Computed values

gas-phase reaction Hf(MeCp)2(CH3)2 + Si(OH)(NH2)3 → Hf(OSi(NH2)3)(MeCp)(CH3)2 + MeCpH, second reactant: a molecular model of a silanol on nitride; surface modeled: silicon nitride; MeCpH: 1-methylcyclopentadiene by r²SCAN-D4//ωB97X-D3(BJ) (remark: not checked against measurements; the new group bends back onto the metal, which a surface may not allow) => enthalpy of reaction at 298 K -16.0 kJ/mol
β-Si3N4 (space group P63/m, #176), carbon–titanium defect pair (C_Si–Ti_Si), spin-polarized, total moment 1 μB at charge state -1 and 0 μB at charge state -2, not the lowest-energy structure but a metastable one at charge state -2 by HISS (remark: it has rearranged away from the named sites) => offset ΔQ of the potential energy curve minima for charge states -1 and -2 5.39 amu^½ Å, max. atomic displacement, -1/-2 0.64 angstrom
theta-Al2O3, vacancy–hydrogen defect pair (V_Al–H_i), charge +1, spin 3/2, on the Al site with 4 O at a mean 1.77 Å, about Cs symmetry, nucleus: O with 2 Al at 1.91 Å, with the most spin by DD-PBE0 on HSE06 geometries => Fermi contact hyperfine coupling a_iso of ¹⁷O -17.3 MHz, ¹⁷O anisotropic HFCC A_aniso (A∥ = A_iso + 2A_aniso) -45.0 MHz, nuclear quadrupole coupling constant of ¹⁷O -15.9 MHz, integrated spin magnetization in the atom's Voronoi volume 0.931 electrons
the aqueous cleavage of the Si-O bond of Si(OH)3-OB(OH)2 (a cluster model of borosilicate glass) by HF with H3PO4, 3 further explicit waters, etchant at 1 mol/L, its parts already together, associative path by PBE0-D3(BJ)/SMD//B3LYP-D4 (remark: this method missed its lab check) => G_rel of the product complex (25 °C, reference: infinitely separated reactants) -9.0 kJ/mol
reaction Al(C2H5)* → Al* + C2H5* on Al/Cu-terminated η2-CuAl(001) (axes b < c < a) by harmonic transition-state theory on optB88-vdW//rev-vdW-DF2 (remark: the same calculation in rev-vdW-DF2 missed its lab check on barriers) => log10(kf/s⁻¹) at 200 °C 8.8, log10(kf/s⁻¹) at 300 °C 9.3, log10(kf/s⁻¹) at 400 °C 9.7, log10 of the reverse reaction rate per site in s⁻¹ at unit coverages and 300 °C 7.6
interstitial oxygen near the interface between amorphous ZrO2 and the underlying amorphous Al2O3, d = 5.5 Å from interface 1 into a-Al2O3, first shell: 2 Al / 1 O (charge 0), 4 Al (charge -2) by TASK (remark: one site in one model; a metastable level in HSE06; includes a wider rearrangement of the stack; not converged with the cell's size; the same calculation in HSE06 missed its lab check) => defect level (0/-1) above EV of a-ZrO2 0.61 eV
decomposition of surface-bound (CH3)3CNH2 to surface-bound CH3C(CH2)(CH3)NH2 and H on Mo(110) with 5.3 coadsorbed I atoms per nm², lateral cell area: 1.12 nm² by rev-vdW-DF2 (remark: this method missed its lab check on clean surfaces' barriers; any barrier to entering the layer is left out) => transition-state energy referenced to the vapor-phase reactant 0.21 eV
SiMe2Cl2 adsorbed on Si(111), with one H on each top Si atom, molecular adsorption, coverage 0.87 nm⁻² by HSE06-D3//r²SCAN+rVV10 (remark: not checked against measurements) => E_ads (negative for stable adsorption) -0.40 eV